First-principles data

crystal  symmetry  system  functional  remark  result
wurtzite gallium(III) nitride  No. 186  Rh_Ga defect, ground-state structure at each charge state q  HSE06  not checked against measurements  formation energy change ΔE_form at the VBM for defect charge +1 and a -1.5% hydrostatic change in cell volume 57 meV; formation energy change ΔE_form at the VBM for defect charge +1 and a +1.5% hydrostatic change in cell volume -55 meV; change in defect formation energy at -2% biaxial strain in the (001) plane for charge state +1, with the Fermi level at the VBM 271 meV; change in defect formation energy at +2% biaxial strain in the (001) plane for charge state +1, with the Fermi level at the VBM -132 meV; E_form(ε = -1%) − E_form(ε = 0), uniaxial σ ∥ [100], q = +1, EF = EV, lowest-energy orientation 46 meV; E_form(ε = +1%) − E_form(ε = 0), uniaxial σ ∥ [100], q = +1, EF = EV, lowest-energy orientation -54 meV
reaction NiCl2(g) + 15/4 SiH3Cl(g) → NiSi2(s) + 1/2 SiCl4(g) + 5/4 SiHCl3(g) + 5 H2(g)  -  -  RPBE//rev-vdW-DF2  this method missed its lab check, putting depositions too far uphill  electronic contribution to the reaction energy -3.41 eV; Gibbs free energy change at 200 °C for gaseous reactants and products each at 1 bar -4.03 eV; Gibbs free energy change at 300 °C for gaseous reactants and products each at 1 bar -4.13 eV; Gibbs free energy change at 400 °C for gaseous reactants and products each at 1 bar -4.24 eV
F_O in amorphous In-Ga-Zn-O (In:Ga:Zn = 1:1:2)  -  charge -1, as a fluoride ion, with two electrons trapped near it, with F bonded to Zn at 2.02 Å, In at 2.20 Å, In at 2.48 Å  r2SCAN  a learned potential made the glass; in a larger cell the conduction band may take its electrons  highest harmonic vibrational frequency of the defect atoms (host fixed) 350 cm⁻¹; Bader charge on that F atom -0.82 e
amorphous In-Ga-Zn oxide (In:Ga:Zn = 1:3:2)  -  In atom (bonded to 5 O; 2.23 Å from the defect) at an O vacancy (charge 0; the missing O was bonded to 2 In and 1 Ga; nearest metals Ga at 1.6 Å, In at 1.7 Å, In at 2.2 Å, Zn at 2.7 Å and Ga at 2.7 Å)  LAK on r2SCAN geometries  such values missed their lab check, which had only other elements; a learned potential made the glass; the sign means little, as η is near 1  ¹¹⁵In nuclear quadrupole coupling constant (C_Q) 202 MHz
reactant complex of the gas-phase reaction CH3C(O)OH + SiCl(OSiH3)3 → HCl + Si(OSiH3)3(OC(O)(CH3))  -  singlet; second reactant: a molecular model of a chloride; surface modeled: silica  ωB97M-V//ωB97X-D3(BJ)  not checked against measurements  298 K enthalpy referenced to the isolated reactants -37.6 kJ/mol
gaseous IrFCl3  -  name: trichlorofluoroiridium  ωB97M-V//ωB97X-D3(BJ)  -  Ir-centred 5d character of the orbital holding the additional electron in the structurally relaxed anion 65 %; Cl-centred 3p character of the orbital holding the additional electron in the structurally relaxed anion 28 %; F-centred 2p character of the orbital holding the additional electron in the structurally relaxed anion 6 %; rms radius of the added electron's orbital at the anion equilibrium geometry 1.7 Å
Σ25 (430)[001] symmetric tilt grain boundary in diamond-cubic Ge  -  -  r2SCAN  may depend on the cell's size  distance from the centre of the largest interstitial void to the nearest atomic nucleus 2.66 Å
AlZr  No. 63  Zr-rich by 0.2 at.%  r2SCAN + transition-state theory with r2SCAN vibrations  this method missed its lab check on diffusion in compounds; a lower path may exist  local Arrhenius slope −kB ∂ln D/∂(1/T) at 300 °C for net-transport, non-tracer D of whole formula units along c 2.60 eV; lg(D∥c/(cm²/s)) for net, non-tracer transport of complete formula units, T = 100 °C -38.3; lg(D∥c/(cm²/s)) for net, non-tracer transport of complete formula units, T = 300 °C -26.0; lg(D∥c/(cm²/s)) for net, non-tracer transport of complete formula units, T = 400 °C -22.6; c-axis Arrhenius prefactor of the net-transport diffusivity of formula units, non-tracer 0.0007 cm²/s; c-axis activation volume for net diffusive transport of whole formula units (not tracer diffusion) 0.60 atomic volumes
atomic O adsorbed on Cu(100), with half a layer of Cl in fourfold hollows (c(2×2))  -  coverage 0.99 per nm²  rev-vdW-DF2  -  shortest O_ads–Cu_surf bond distance 1.96 Å
VSi2  P6222  H migration by the interstitial mechanism, at the highest saddle for diffusion along [001], H next to 1 V and 3 Si  r2SCAN  rough, from a coarse k-mesh  relaxation volume 2.8 Å^3
cluster of 6 Rh atoms on a WS₂ monolayer  -  putative global minimum, unreacted with the surface  r2SCAN+rVV10  this method missed its lab check  Eb = [n E_adatom/slab − E_cluster/slab − (n − 1) E_slab]/n 1.01 eV; single-atom removal energy, referenced to an isolated adatom on the surface 1.71 eV; excess energy per atom relative to the bulk metal 2.10 eV; per-atom atomization energy of the supported cluster, to free atoms and the bare surface 3.68 eV; fragmentation energy into adsorbed clusters of 4 and 2 atoms 2.17 eV; fragmentation energy into adsorbed clusters of 3 and 3 atoms 2.78 eV
amorphous Ta2O5 with 4.7 OH per nm²  -  reaction [C4H9O3P]H* + HfCl4 → [C4H9O3P]HfCl3* + HCl at a full inhibitor layer of butylphosphonic acid (bound by BuPO3H2 + OH* → PC4H10O3* + H2O; 4.7 per nm²), less one molecule per cell,, 1.27 nm² cell  ωB97M-V//r2SCAN+rVV10  not checked against measurements; from a constrained structure, not a true saddle; one patch of a glass that a learned potential made; the products lie above the transition state; the reference layer relaxed to a lower form; the slab has a lower form  energy of the transition state with respect to the separated reactants -1.18 eV